First-principles data

r2SCAN+rVV10 run on monoclinic SnSe3 (space group No. 11) finished: ε_1 at 633 nm = 4.3, imaginary part of the relative permittivity at 633 nm = 16
r2SCAN run on monoclinic BiRhO3 (space group No. 12) finished: average QTAIM charge of Bi = 1.87 e, average QTAIM charge of Rh = 1.35 e, average QTAIM charge of O = -1.07 e
HSE06 run on triclinic C11H19NO6 (space group No. 2) finished: theoretical smallest valence-to-conduction band separation at the same k-point = 6.46 eV, theoretical fundamental gap including spin–orbit effects = 6.46 eV
r2SCAN with spin–orbit coupling run on orthorhombic tin(II) oxide carbodiimide (space group No. 56) finished: valence-band spin-splitting energy = 0.00 meV, linear spin-splitting coefficient for holes = 0.00 eV Å, conduction-electron spin splitting = 0.00 meV, conduction band spin splitting parameter α_c = 0.00 eV Å